* SiCl4 on bare Si(111)-(2×2) featuring adatoms and rest atoms, intact molecule, surface coverage 0.65 nm^-2: r2SCAN+rVV10 in VASP (remark: this method missed its lab check; at best metastable, as a reacted form is lower in r2SCAN+rVV10) adsorption energy (negative if bound) -0.50 eV
* isolated slab with 6 metal-atom layers built from bulk ferroelectric Pca21 ZrO2 in the (100) orientation, polarization along c, H2O adsorbed on both sides, 4 per side per 26 Å² surface cell: one-shot HSE06 on r2SCAN+rVV10 orbitals and geometries (remark: not checked against measurements; some molecules are loosely bound and turn easily; sensitive to the arrangement of H) change in ionisation energy from the bare film (from the bulk band edge, mean of both faces) -1.29 eV
* low quartz (silica), arsenic–vacancy defect pair (As_Si–V_Si), charge 0, spin 1/2, about C1 symmetry, nucleus: Si with 4 O at 1.60 to 1.61 Å, 4.13 Å from the atom with the most spin: HSE06 (remark: the isotropic part lacks core polarization) principal ²⁹Si hyperfine value (smallest in size) -0.34 MHz, principal ²⁹Si hyperfine value (middle in size) -0.37 MHz, principal ²⁹Si hyperfine value (largest in size) -1.11 MHz
* bare GaAs(110), C atom (bonded to 2 H, O and C) of intact adsorbed EtOH, coverage 0.74 per nm²: HSE06 ΔSCF on r2SCAN+rVV10 geometries (remark: not checked against measurements; less sure, as electrons probably drifted into a level that the hole pulls down) core-level C 1s binding-energy shift (relative to C bonded to 2 H, O and C in gaseous EtOH) -0.38 eV
* wz-AlN:Li,Hf with 8.33% Li and 16.7% Hf as percentages of all cation sites, fully relaxed, single Al36Hf8Li4N48 SQS: HSE06 longitudinal sound speed along c at open circuit 7.68 km/s
* [GeF3(OH)3]²⁻ in aqueous solution, octahedral structure, 2S + 1 = 1: B3LYP-D4/C-PCM with 12 explicit outer waters mean bond length from Ge to F 1.880 Å, mean bond length from Ge to hydroxide 1.874 Å, number of hydrogen bonds donated to the outer waters 3, number of hydrogen bonds accepted from the outer waters 8
* gaseous [InCl2(SMe)]2: PBE0-D3(BJ) In-Cl distance (centre to ligand) 2.324 Å, In-S distance (centre to ligand) 2.540 Å, intrinsic atomic orbital charge on the central In 0.81 e, Bader charge on the central In 1.52 e, distance between the two central atoms 3.464 Å
* gas-phase dissociative ionization e⁻ + CoCl2(NHMe2) → CoCl2⁺ + HNMe2 + 2 e⁻: PBE0-D3(BJ)//ωB97X-D3(BJ) (remark: not checked against measurements) thermochemical threshold energy at 0 K 11.72 eV
* half-Heusler MgCuSb [F-43m], r2SCAN structure: r2SCAN ballistic conductance per area (across the (001) plane) 0.120 ×10¹⁵ S/m², ballistic conductance per area (across the (110) plane) 0.124 ×10¹⁵ S/m², ballistic conductance per area (across the (111) plane) 0.125 ×10¹⁵ S/m²
* wurtzite Al0.67Sc0.33N with 8.33% Ga on the cation sublattice, film orientation (0001), biaxial strain -3%, one Al28Sc16Ga4N48 SQS, switching path: uniform, via layered hexagonal: r2SCAN+rVV10 volume per cation site (at the transition state) 20.51 Å³, c/a ratio (at the transition state) 1.490, calculated band gap (at the transition state) 2.11 eV
* subsurface interstitial H under the Cu(100) surface, 1.7 H atoms/nm², most stable site 2.15 to 4.3 Å deep: rev-vdW-DF2 (remark: this method missed its lab check on pure metals) absorption energy (H taken from gaseous ½ H2, negative if exothermic) 0.44 eV, energy relative to H on the surface 0.54 eV
* two-atom system of uncharged Ti and Rb in free space, head-on approach along the lowest potential curve found, at the stated c.m. energy: scalar-relativistic MP2 (remark: not checked against measurements) distance of closest approach (at 10 eV) 1.675 Å, distance of closest approach (at 30 eV) 1.377 Å, distance of closest approach (at 100 eV) 1.067 Å, distance of closest approach (at 300 eV) 0.812 Å, distance of closest approach (at 1000 eV) 0.560 Å
* Ge(100)-(2×1) with the dangling bond of each dimer atom saturated by H, band of the rock of CH3 bonded to N (the 2nd highest in wavenumber of 3 such; 3 modes per cell) at the reacting site after the step Ge-H* + Hf(NMe2)4 → Ge-Hf(NMe2)3* + HNMe2, simulation cell of 1.3 nm²: rev-vdW-DF2 (remark: the product may have lower forms) harmonic wavenumber (intensity-weighted mean) 1112 cm-1
* AlCpI2 adsorbed on Al/Rh-terminated RhAl(110): rev-vdW-DF2 (remark: some starts fell apart, so it may be short-lived) zero-point energy change on adsorption -0.03 eV, net Bader charge on the adsorbate -0.06 e, work function change on adsorption (one adsorbate per 1.01 nm²) -0.93 eV, highest harmonic wavenumber of the adsorbate 3087 cm-1
* the gas-phase ion-pair formation e⁻ + BMe2(SiCl3) → BMe(SiCl3)⁺ + CH3⁻ + e⁻: r2SCAN-D4//ωB97X-D3(BJ) (remark: not checked against measurements) thermochemical threshold energy at 0 K 11.25 eV
* H_i in low-density a-InGaZnO4 (ρ = 5.24 g/cm³), sample average, EF set to the CBM, μ = ½E(H2): HSE06 (relaxed in HSE06) (remark: a learned potential made the glass; the activation energy is too high, to judge by measurements) lowest formation energy plus long-range migration barrier (charge +1) 0.44 eV
* otherwise hydrogen-covered (0001) face of 4H-SiC with bilayer steps, reaction Al(CH3)3(g) → Al(CH3)2* + CH3* (dissociative adsorption; Al(CH3)2 goes to the C atom and CH3 to the Si atom) at an atom of a step's edge and a top atom bonded to it (bare C and bare Si), surface supercell of 2.62 nm²: r2SCAN+rVV10 zero-point correction to the reaction energy (from the separated reactants to the product) 0.06 eV
* gaseous TeO2F, name: fluorodioxotellurium: ωB97X-D3(BJ) highest Hirshfeld spin population on one O atom 0.90, Hirshfeld spin population on the F atom 0.00
* amorphous InGaZnO_x (In/Ga/Zn molar ratio 3/1/2), O atom (bonded to 3 In and 1 Zn; 3.11 Å from the defect) at an O vacancy holding one H (charge +1; as H on metal; the missing O was bonded to 2 In and 1 Ga; nearest metals In at 2.0 Å, In at 2.4 Å, Ga at 2.4 Å, Ga at 3.2 Å and Zn at 3.5 Å): LAK on r2SCAN geometries (remark: such values missed their lab check; a learned potential made the glass) quadrupole coupling C_Q of ¹⁷O 3.89 MHz
* third transition state in the aqueous cleavage of the Si-N bond of Si(NH2)2-NH in the ring Si(NH2)2NH(SiH2NH)2 (a cluster model of silicon nitride) by HF with H3O⁺, 3 further explicit waters, etchant at 1 mol/L, its parts already together, associative path; at this point: 2 H transfers: ωB97M-V/SMD//B3LYP-D4 Si-N Wiberg bond order (bond to the leaving group) 0.64, intrinsic atomic orbital charge on the central Si 1.76 e, intrinsic atomic orbital charge on the leaving N -1.19 e
* attack of water that breaks the Ge–Ge bond of the SiGe cluster model Ge(SiH3)2(OH)-GeH3 in the aqueous phase, associative reaction in pure water with 3 more waters included explicitly: B3LYP-D4/C-PCM (remark: this method missed its lab check; ωB97M-V's barriers for Ge and SiGe are far above those from measured etch rates) Gibbs energy rise at 25 °C (between the two points that set ωB97M-V's barrier) 149.9 kJ/mol
* one excess Ru atom in hydrogenated a-Si with 10% H, mean of per-cell minimum-energy sites: DD-PBE0 on r2SCAN geometries (remark: not checked against measurements; a learned potential made the glass; an electronic state is unsure; charge or spin leaves the guest in some cells) transition level above valence band (+2/+1) 0.00 eV, transition level above valence band (+1/0) 0.17 eV
* near-interface O vacancy with 2 N substituted for 2 O beside it, for amorphous Al2O3 on amorphous InGaZnO4, d_int = 6.4 Å (in a-InGaZnO4, from interface #1): TASK (remark: one site in one model; a metastable level in HSE06; the glass itself may hold the carrier; includes a wider rearrangement of the stack; the same calculation in HSE06 missed its lab check) transition level above valence band of amorphous InGaZnO4 (+2/+1) 0.04 eV, transition level above valence band of amorphous InGaZnO4 (+1/0) 0.34 eV
* tetragonal (P42/nmc) HfO2 with Er on 6.25% of the cation sites and compensating vacancies on 1.56% of the O sites, clamped to the polar phase's (001) plane at 0% biaxial strain, in its own lowest orientation, one quasi-random Hf30Er2O63 cell: r2SCAN (remark: the same calculation in r2SCAN+rVV10 missed its lab check; the tetragonal cell is distorted, and is tetragonal only on average; linear only in small fields) mean static permittivity (at fixed strain) 31.2, static permittivity normal to the film (at fixed strain, with its fourfold axis in the film's plane) 33.7, lowest principal static permittivity (at fixed strain) 20.5, middle principal static permittivity (at fixed strain) 29.8, highest principal static permittivity (at fixed strain) 43.3
* amorphous In-Ga-Zn oxide (In:Ga:Zn = 5:1:6), O atom (bonded to 1 In and 3 Zn; 3.69 Å from the defect) at an O vacancy holding one H (charge -1; as H on metal; the missing O was bonded to 2 In and 2 Zn; nearest metals In at 1.6 Å, In at 1.9 Å, In at 2.5 Å, Zn at 2.5 Å and Zn at 2.8 Å): HSE06 on r2SCAN geometries (remark: such values missed their lab check; a learned potential made the glass; it may ionize in a larger cell; metals trap two of the electrons, and in HSE06 such forms are almost never as stable as charge +1; includes a lasting rearrangement of the glass; the sign means little, as η is near 1) quadrupole coupling C_Q of ¹⁷O 2.00 MHz
* a free-standing (001) film of 6 cation layers cut from tetragonal (P42/nmc) Hf0.5Zr0.5O2, indexed on a 3.6 × 3.6 × 5.2 Å cell, Hf and Zr in alternate planes, at -3% biaxial strain, bare: PBEsol on r2SCAN+rVV10 geometries (remark: not checked against measurements) surface energy (mean of both faces, relative to the equally strained crystal) 1.31 J/m², energy relative to the bulk monoclinic (P21/c) phase without strain 538.9 meV per cation, energy of the equally strained crystal that it was cut from relative to the bulk monoclinic (P21/c) phase without strain 211.3 meV per cation, magnitude of the difference between its faces' vacuum levels 0.00 eV
* amorphous indium gallium oxide (2:1 In:Ga) with one O replaced by F, O site, defect-free cell: d(O–Ga) = 1.85, 2.23 Å, d(O–In) = 2.17, 2.18 Å: DD-PBE0 (remark: a learned potential made the glass; not checked against measurements; one site in one model) reaction energy of filling the O vacancy (negative if favourable) (from ½F2, charge 0 when empty and +1 when filled, Fermi level at the conduction band minimum) -4.16 eV, reaction energy of filling the O vacancy (negative if favourable) (from ½F2, charge +2 when empty and +1 when filled, Fermi level at the conduction band minimum) -4.16 eV
* bimolecular gas-phase exchange SnCl4 + Si2H6 → SnHCl3 + SiH3SiH2Cl: PBE0-D3(BJ)//ωB97X-D3(BJ) (remark: not checked against measurements) reaction enthalpy at 298 K -16.9 kJ/mol
* gas-phase reaction SeH(iBu) → SeH2 + Me2C=CH2: ωB97M-V//PBE0-D3(BJ) in PySCF (remark: not checked against measurements) reaction enthalpy at 298 K 67.4 kJ/mol
* wz-GaN:Li,Si with 2.08% Li and 4.17% Si as percentages of all cation sites, zero pressure, one Ga45Si2LiN48 SQS, single-domain state: HSE06 (remark: the same calculation in r2SCAN+rVV10 missed its lab check) piezoelectric constant d33 2.6 pm/V, piezoelectric constant d31 -1.4 pm/V, piezoelectric constant d15 -3.0 pm/V, piezoelectric constant d33,f of a clamped film (along c) 1.98 pm/V
* t-phase Hf0.5Zr0.5O2 (P42/nmc) with 12.5% Bi (cation-site basis) and 3.12% compensating O vacancies (O-site basis), fully relaxed, single Hf14Zr14Bi4O62 SQS: PBEsol (remark: the same calculation in r2SCAN+rVV10 missed its lab check; the tetragonal cell is distorted, and is tetragonal only on average) energy relative to the polar Pca21 phase -12.2 meV per formula unit
* clean (10-10) face of GaN, reaction H2O(g) → OH* + H* (dissociative adsorption; OH goes to the Ga atom and H to the N atom) at two top atoms that surface each other across a trough (bare Ga and bare N), surface supercell of 1.32 nm²: RPBE//r2SCAN+rVV10 (remark: not checked against measurements) reaction energy (from the separated reactants to the product) -1.55 eV